Simulation summary

DFT-PBEsol run on trigonal Zr2Ni4InGa [#164] (remark: without LO-TO splitting) finished: highest optical phonon frequency at Γ = 258 cm^-1
DFT-PBEsol run on orthorhombic GaAlSb2 [#31] (remark: without LO-TO splitting) finished: highest optical phonon frequency at Γ = 312 cm^-1
EAM (force field) run on tetragonal Ag3Al5 [#123] (remark: without LO-TO splitting) finished: highest optical phonon frequency at Γ = 281 cm^-1
MACE-MPA-0 (machine-learned potential) run on SrCo2Ga5 [Immm] (remark: without LO-TO splitting) finished: highest optical phonon frequency at Γ = 301 cm^-1